Simulation summary

With PBE+D3(BJ), we obtain for an isolated sheet of ZrSnSe$_4$ (#10) (1 layer) a cleaving energy of 0.39 J/m2.
Calculations on a sheet of SnGeBi4Se8 (Cm) (1 layer) with PBE+D3(BJ) yield a cleaving energy of 0.44 J/m2.
With PW91, we obtain for an isolated sheet of PtS$_2$ (#164) (2 layers) (remark: doubtful: it includes the strain energy of another functional's geometry) a cleaving energy of -0.22 J/m2.
Calculations on a sheet of 3R-MoS2 (R3m) (4 layers) with PBE+D3(BJ) yield a cleaving energy of 0.55 J/m2.
Calculations on an isolated sheet of WMoTe$_4$ (#51) (3 layers) with vdW-DF yield a cleaving energy of 0.28 J/m2.
Calculations on an isolated sheet of 1T-TiSe$_2$ (3 layers) with LDA yield a cleaving energy of 0.34 J/m2.
With r2SCAN+D3(BJ), we obtain for an isolated sheet of CdI2-type MgI$_2$ (3 layers) a cleaving energy of 0.20 J/m2.
With rev-vdW-DF2, we obtain for a sheet of Hf2SnS6 (C2/m) (2 layers) a cleaving energy of 0.31 J/m2.
With PET-MAD-S 1.6+D3(BJ) (machine-learned potential), we obtain for an isolated sheet of SnSSe (#156) (1 layer) a cleaving energy of 0.30 J/m2.
With PBE+D3(BJ), we obtain for a sheet of SnPtS4 (P2/m) (3 layers) a cleaving energy of 0.44 J/m2.
With rev-vdW-DF2, we obtain for an isolated sheet of litharge (PbO) (2 layers) a cleaving energy of 0.29 J/m2.
With PBE+D3(BJ), we obtain for an isolated sheet of SbBr$_3$ (#12) (2 layers) a cleaving energy of 0.18 J/m2.
Calculations on an isolated sheet of ScVAs$_2$Br$_2$ (#6) (2 layers) with PBE+D3(BJ) yield a cleaving energy of 0.44 J/m2.
Calculations on an isolated sheet of InSbSeTe$_2$ (#160) (1 layer) with PBE+D3(BJ) yield a cleaving energy of 0.51 J/m2.
Calculations on an isolated sheet of Ga$_2$SeS (#186) (2 layers) with PBE+D3(BJ) yield a cleaving energy of 0.30 J/m2.
Calculations on a sheet of ZrNCl (R-3m) (1 layer) with r2SCAN+rVV10 yield a cleaving energy of 0.24 J/m2.
Calculations on an isolated sheet of brucite MgH$_2$O$_2$ (#164) (3 layers) with rev-vdW-DF2 yield a cleaving energy of 0.48 J/m2.
Calculations on an isolated sheet of VS$_2$ (#164) (2 layers) with r2SCAN+D3(BJ) yield a cleaving energy of 0.52 J/m2.
With MACE-MPA-0+D3(BJ) (machine-learned potential), we obtain for an isolated sheet of 1T-HfSe$_2$ (#164) (4 layers) a cleaving energy of 0.49 J/m2.
With PBE+D3(BJ), we obtain for an isolated sheet of CdI2-type PtSe$_2$ (2 layers) a cleaving energy of 0.72 J/m2.
With r2SCAN+D3(BJ), we obtain for an isolated sheet of InGaSe$_2$ (#8) (3 layers) a cleaving energy of 0.37 J/m2.
Calculations on an isolated sheet of 3R-MoSSe (#160) (4 layers) with LDA yield a cleaving energy of 0.34 J/m2.
Calculations on an isolated sheet of HfSeTe (#156) (1 layer) with PBE+D3(BJ) yield a cleaving energy of 0.46 J/m2.
Calculations on a sheet of 1T-NbS2 (P-3m1) (5 layers) with PBE+D3(BJ) yield a cleaving energy of 0.64 J/m2.